4H-silicon carbide, Be-Sc pair (Be<sub>Si</sub>–Sc<sub>Si</sub>), 4H polytype, charge -2, spin 1/2, on the hexagonal site of Si and the quasi-cubic site of Si, about Cs symmetry, nucleus: C with 3 Si at 1.84 Å and 1 Be at 1.87 Å, 2.93 Å from the atom with the most spin, mean of 2 alike | PBEsol on HSE06 geometries | ¹³C isotropic hyperfine parameter a<sub>iso</sub> 13.3 MHz | axial component b of the carbon-13 hyperfine tensor (A∥ = a + 2b) 4.57 MHz | N↑ − N↓ in the atom's Voronoi cell 0.045 electrons
bare α-Al2O3(1-102), etch step CH3F(g) → CH3 (on 1 O) + F (on 1 Al) (CH3F breaking its C-F bond), 1.22 nm² cell | transition-state theory on RPBE//r2SCAN+rVV10 (remark: not checked against measurements) | log10 of the reaction rate per free site in s⁻¹ from the gas phase at 1 Torr and 250 °C -13.0 | log10 of the reaction rate per free site in s⁻¹ from the gas phase at 1 Torr and 600 °C -6.9 | base-10 logarithm of the first-order rate constant in s⁻¹ for reaction of the adsorbed reactant at 25 °C -15.0